Calculations on hexagonal ordered Mg2PtIn0.5Al0.5 (P-6m2) with r2SCAN meta-GGA yield a L* value of 80, an a* value of -7, a CIE 1976 b* coordinate of 8 and a chroma C* of 10.
Calculations on orthorhombic ZrTi4In (Cmmm) with r2SCAN meta-GGA yield a L* value of 80, an a* value of 1, a CIE 1976 b* coordinate of 1 and a chroma C* of 1.
With r2SCAN meta-GGA, we obtain for monoclinic ZnGa5Al6 (C2/m) a L* value of 97, an a* value of 0.00, a CIE 1976 b* coordinate of 0.00 and a chroma C* of 0.00.
With r2SCAN meta-GGA, we obtain for orthorhombic CaYCu2 (Amm2) a L* value of 83, an a* value of 0.00, a CIE 1976 b* coordinate of 13 and a chroma C* of 13.
With r2SCAN meta-GGA, we obtain for cubic Y17Al12 (I-43m) a L* value of 80, an a* value of 0.00, a CIE 1976 b* coordinate of 2 and a chroma C* of 2.
Calculations on orthorhombic YRuZn (Pnma) with r2SCAN meta-GGA yield a L* value of 83, an a* value of 0.00, a CIE 1976 b* coordinate of 0.00 and a chroma C* of 1.
Calculations on orthorhombic Zr4PdAu (Cmmm) with r2SCAN meta-GGA yield a L* value of 83, an a* value of 2, a CIE 1976 b* coordinate of 3 and a chroma C* of 4.
Calculations on tetragonal CaRu2Al2B (P4/mmm) with r2SCAN meta-GGA yield a L* value of 66, an a* value of 6, a CIE 1976 b* coordinate of -5 and a chroma C* of 8.
Calculations on RhPtZn2 (Fm-3m) with r2SCAN meta-GGA yield a L* value of 79, an a* value of -2, a CIE 1976 b* coordinate of 8 and a chroma C* of 8.
Calculations on tetragonal Sr2Pt3ZnSn4 (P-4m2) with r2SCAN meta-GGA yield a L* value of 81, an a* value of -4, a CIE 1976 b* coordinate of 9 and a chroma C* of 10.
With r2SCAN+rVV10, we obtain for monoclinic Y6CTe3Se2 (C2/m) a L* value of 56, an a* value of -1, a CIE 1976 b* coordinate of -4 and a chroma C* of 4.
Calculations on orthorhombic IrAl2 (Pnma) with r2SCAN meta-GGA yield a L* value of 71, an a* value of 1, a CIE 1976 b* coordinate of 4 and a chroma C* of 4.